Calculated properties

crystal, space group, system, method, remark, isotropic hyperfine constant a(²⁹Si) [MHz], axial spin-dipolar term b of the ²⁹Si A-tensor (A∥ = a_iso + 2b) [MHz]
diamond cubic Si, Fd-3m, "interstitial Si, charge -1, spin 1/2, about C2v symmetry, nucleus: Si with 4 Si at 2.29 to 2.46 Å, part of the defect and with the most spin, mean of 2 alike", DD-PBE0 on HSE06 geometries, probably depends on the cell's size; sensitive to the k-mesh; the isotropic part lacks core polarization, -9.33, -14.7